Simulation summary

At the optB88-vdW level, tetragonal ScNbMoGa (P4mm, no. 99) shows an electronic density of states near the Fermi level (within about 0.2 eV) of 0.722 states/eV per atom and an average Fermi velocity of 3.016 10⁵ m/s. At the r²SCAN level, rhombohedral In2Ga3NAs4 (R3m, no. 160) (+3% (0001) biaxial strain) shows a lowest zone-center optical phonon frequency (negative if imaginary) of 37.46 cm⁻¹. At the DFT-LDA level, ScTiZr6Cu4 (I4mm) (+2.4% biaxial strain in the (001) plane, other dimensions held) shows an electronic density of states near the Fermi level (within about 0.4 eV) of 0.811 states/eV per atom. At the GGA-PBEsol level, MoNi2Si2 (P4/mbm) shows a bulk modulus B0 of 231 GPa. According to GGA-PBEsol, Sr2Fe2OS2Br2 (I4/mmm) has a formation energy of -1.23 eV atom⁻¹. At the HSEsol level, triclinic CoSnCl5F (P1, no. 1) shows a maximum spin magnetic moment on a single atom of 2.665 Bohr magnetons and a mixing enthalpy with respect to R-3 CoSnF6 and R-3 CoSnCl6 of 35.68 meV/atom. According to GGA-PBEsol, rhombohedral FrYSe2 (R-3m, no. 166) (uniaxial strain ε = +0.8% along [11-20]) has a calculated band gap of 1.65 eV. At the GGA-PBEsol level, orthorhombic Cs2Cu2Cl2IBr (Amm2, no. 38) shows a ⟨ε∞⟩ of 4.011 and a polarization-averaged long-wavelength refractive index of 2.003. According to LAK, BeCuAgSnTe4 (I-4) (remark: doubtful: it includes the strain energy of another functional's geometry) has a mixing enthalpy with respect to I-42m BeCu2SnTe4 and I-42m BeAg2SnTe4 of 4.998 meV/atom. At the HSE level, tetragonal Cs4RbCuO2Se (P4/mmm, no. 123) shows a calculated lowest direct band-gap energy E_dir of 2.041 eV. According to r²SCAN, orthorhombic FeIr5 (Cmmm, no. 65) (uniaxial strain ε = +1.2% along [100]) has a unit-cell parameter a of 3.881 Å, a length of lattice vector b of 11.41 Å, a cell parameter along the c axis of 3.797 Å, a ρ of 20.08 g/cm3, an average nearest-neighbor distance of 2.678 Å and a min. Fe–1NN distance of 2.661 Å. At the optB88-vdW level, rhombohedral SnGeIn2S5 (R3m, no. 160) shows a V/N of 23.7 Å^3/atom. At the GGA-PBEsol level, tetragonal Mg2SnSiAs4 (I-4, no. 82) shows a bulk modulus B0 of 56 GPa. According to PET-MAD-S 1.6 (machine-learned potential), trigonal Cd3Zn3Se5Te (P3m1, no. 156) has a VRH shear modulus G of 20.01 GPa, a modulus of elasticity (Hill average) of 53.06 GPa, an elastic tensor component C11 of 77.11 GPa, an elastic tensor component C12 of 37.55 GPa, an elastic tensor component C13 of 33.08 GPa and an elastic tensor component C33 of 96.86 GPa. According to SevenNet-l3i5 (machine-learned potential), tetragonal LaLu2Cu (P4mm, no. 99) has a lowest zone-center optical phonon frequency (negative if imaginary) of 44.49 cm⁻¹. At the GGA-PBEsol level, Ba2CaO3 (Immm) shows a VRH shear modulus G of 42.70 GPa, a modulus of elasticity (Hill average) of 109.2 GPa, a νH of 0.278, an aggregate compressional wave velocity VP of 5.021 km s⁻¹ and a transverse acoustic velocity vT in polycrystalline form of 2.784 km s⁻¹. At the SCAN level, tetragonal KRb4CuO2Se (P4/mmm, no. 123) (remark: doubtful: it includes the strain energy of another functional's geometry) shows a formation energy of -1.22 eV atom⁻¹. According to r²SCAN, orthorhombic BaVN3 (Cmcm, no. 63) (under 8 GPa) (remark: without LO-TO splitting) has a top zone-centre optical mode of 1210 cm⁻¹. According to HSE, ZnAl2SiO6 (R3) has a calculated lowest direct band-gap energy E_dir of 6.808 eV. According to HSE, NiPt2Cu (Pmmm) has a lowest zone-center optical phonon frequency (negative if imaginary) of -84.92 cm⁻¹. According to r²SCAN, rhombohedral BaSrHf2O6 (R3, no. 146) (under 5 GPa) has a unit-cell parameter a of 5.635 Å, a cell parameter along the c axis of 16.16 Å, a ρ of 7.599 g/cm3, an average nearest-neighbor distance of 2.131 Å, a min. O–1NN distance of 2.032 Å and a maximum first-shell bond length around oxygen of 2.140 Å. According to r²SCAN, tetragonal SiGe (P4_322, no. 95) (uniaxial strain ε = -1.2% along [001]) has a unit-cell parameter a of 5.565 Å, a cell parameter along the c axis of 5.480 Å, a ρ of 3.941 g/cm3, an average nearest-neighbor distance of 2.380 Å, a min. Ge–1NN distance of 2.397 Å and a maximum first-shell bond length around germanium of 2.434 Å. According to HSEsol+SOC, trigonal SnPbSi (P-3m1, no. 164) has a calculated band gap of 0.00 eV. According to WC, tetragonal TaCo2Ni (P4/mmm, no. 123) has a calculated band gap of 0.00 eV.